DFT results

CuZn(SO4)2 in #14 / r2SCAN shifted to the HSE06 gap / refractive index at long wavelengths: 1.71 / electronic permittivity: 2.92 / refractive index at 589 nm: 1.73 / birefringence at long wavelengths: 0.083 / birefringence at 589 nm: 0.103 / Abbe number: 33
FrIn3Br8 in #164 / r2SCAN+rVV10 shifted to the HSE06 gap / refractive index at long wavelengths: 1.78 / electronic permittivity: 3.16 / refractive index at 589 nm: 1.86 / birefringence at long wavelengths: 0.073 / birefringence at 589 nm: 0.107 / Abbe number: 10
Ba2LaSbO6 in Pn-3 / r2SCAN shifted to the HSE06 gap / refractive index at long wavelengths: 1.94 / electronic permittivity: 3.78 / refractive index at 589 nm: 1.98 / Abbe number: 42 / onset of direct absorption at 1 per μm: 6.23 eV / computed onset above band gap: 0.42 eV
Cs2RbBr3 in P-3m1 / r2SCAN+rVV10 shifted to the HSE06 gap / refractive index at long wavelengths: 1.62 / electronic permittivity: 2.61 / refractive index at 589 nm: 1.64 / birefringence at long wavelengths: 0.001 / birefringence at 589 nm: 0.002 / Abbe number: 38
C16H13BrOS in #9 / r2SCAN+rVV10 shifted to the HSE06 gap / refractive index at long wavelengths: 1.97 / electronic permittivity: 3.89 / refractive index at 589 nm: 2.17 / birefringence at long wavelengths: 0.734 / birefringence at 589 nm: 1.129 / onset of direct absorption at 1 per μm: 2.72 eV
CsK2TlI4 in #10 / r2SCAN shifted to the HSE06 gap + SOC / refractive index at long wavelengths: 1.87 / electronic permittivity: 3.51 / refractive index at 589 nm: 1.95 / birefringence at long wavelengths: 0.023 / birefringence at 589 nm: 0.030 / Abbe number: 16
CsK2Mn3(P2O7)2Cl in P2/c / r2SCAN+U shifted to the HSE06 gap / refractive index at long wavelengths: 1.62 / electronic permittivity: 2.62 / refractive index at 589 nm: 1.63 / birefringence at long wavelengths: 0.027 / birefringence at 589 nm: 0.030 / Abbe number: 63
NaPbMoF6 in #163 / r2SCAN+U shifted to the HSE06 gap / refractive index at long wavelengths: 1.63 / electronic permittivity: 2.66 / refractive index at 589 nm: 1.66 / birefringence at long wavelengths: 0.006 / birefringence at 589 nm: 0.006 / Abbe number: 33
MnFeTi2O6 in #1 / r2SCAN+U shifted to the HSE06 gap / refractive index at long wavelengths: 2.31 / electronic permittivity: 5.31 / refractive index at 589 nm: 2.45 / birefringence at long wavelengths: 0.138 / birefringence at 589 nm: 0.151 / onset of direct absorption at 1 per μm: 2.67 eV
Pb2CdI6 in #162 / r2SCAN+rVV10 shifted to the HSE06 gap / refractive index at long wavelengths: 2.39 / electronic permittivity: 5.71 / refractive index at 589 nm: 2.56 / birefringence at long wavelengths: 0.069 / birefringence at 589 nm: 0.091 / Abbe number: 11
Li3FeHP2O8 in P-1 / r2SCAN+U shifted to the HSE06 gap / refractive index at long wavelengths: 1.66 / electronic permittivity: 2.77 / refractive index at 589 nm: 1.68 / birefringence at long wavelengths: 0.053 / birefringence at 589 nm: 0.055 / Abbe number: 68
Na4BiIn3S8 in #166 / r2SCAN shifted to the HSE06 gap / refractive index at long wavelengths: 2.48 / electronic permittivity: 6.17 / refractive index at 589 nm: 2.66 / birefringence at long wavelengths: 0.150 / birefringence at 589 nm: 0.204 / onset of direct absorption at 1 per μm: 3.07 eV